an extra V atom in amorphous MoN, relaxed from the largest voids, mean over sites; DFT (r2SCAN) (remark: a learned potential made the glass); q_Bader(V) at the energy minimum 1.55 e; volume assigned to vanadium at rest by Bader partitioning of the charge density 8.3 Å³; magnetic moment on V at its relaxed site 0.5 Bohr magnetons; nearest-neighbor distance of V in the relaxed structure 1.94 Å